Computed values

[DFT (PBEsol)] AuAl (Pnma, No. 62): D(E) averaged from about 0.2 eV below to about 0.2 eV above EF = 0.239 states/eV per atom